Calculated properties

Formula; System; Method; Remark; Result
bcc Mo(110) / one sheet of 2H-MoS2 / bcc Mo(110) junction; layers listed bottom up, coincidence at 6:5:6 surface cells, strain ≤ 1.5%, successive twists 19° then 19° between close-packed directions, zigzag direction for the 2D sheet; r2SCAN+rVV10; "the same calculation in r2SCAN missed its lab check; an idealized interface"; work of adhesion (between the 2H-MoS2 and the upper Mo) 1.93 J/m²
bcc Mo(110) / 3 atomic planes of N-terminated rock-salt TiN(111) / hcp Ru(0001) junction; layers given from bottom to top, coincidence supercell of 14:12:15 surface cells, strain ≤ 3.8%, close-packed directions rotated by 0° then 19° from one crystal to the next; RPBE; "the same calculation in r2SCAN missed its lab check; an idealized interface"; "ideal work of adhesion between the TiN layer and the molybdenum below it 4.42 J m-2; adhesion energy between the TiN and the upper Ru 1.89 J m-2"
bcc Mo(110) / Ca-terminated CrB-type CaSi(010) junction; sequence from the lowest layer up, 15:6 near-coincidence of surface cells, strains within 0.5%, 19° rotation between one crystal's close-packed rows and the next's; r²SCAN; "this method missed its lab check; an idealized interface; a lower structure may exist"; W_a for CaSi over Mo 1.53 J m-2
Rh(111) / Al(111) heterojunction, both fcc; bottom layer first, strain at most 2.6%, close-packed rows parallel; RPBE; "the same calculation in r2SCAN missed its lab check; an idealized interface"; interfacial work of adhesion, Al overlayer on Rh 4.36 J m-2
coincidence interface of Rh(111) with two sheets of graphene; coincidence lattice of 13:16 surface meshes, azimuthal rotation 13.9°, graphene strained by -1.6% and -1.6%; r2SCAN+rVV10; "the same calculation in r2SCAN missed its lab check; an idealized interface"; interfacial adhesion energy 0.61 J m-2
fcc Rh(111)–C40 NbSi₂(0001) contact; layers bottom-up, 3:1 surface cells, max. strain 1.5%, close-packed directions parallel; GGA-PBEsol; "the same calculation in r2SCAN missed its lab check; an idealized interface"; W_a for NbSi₂ over Rh 5.31 J m-2
N-terminated rock-salt TaN(111) / CsCl-type RuAl(110) junction; sequence from the lowest layer up, 12:8 near-coincidence of surface cells, strains within 2.2%, 8° rotation between one crystal's close-packed rows and the next's; RPBE; "the same calculation in r2SCAN missed its lab check; an idealized interface"; work of adhesion per unit area for RuAl atop TaN 1.03 J m-2
contact between the (110) face of body-centered cubic molybdenum and the (001) face of HfSi₂ in the C49 structure; sequence from the lowest layer up, 12:3 near-coincidence of surface cells, strains within 2.9%, 17° rotation between one crystal's close-packed rows and the next's; r²SCAN; "this method missed its lab check; an idealized interface"; W_a for HfSi₂ over Mo 3.63 J m-2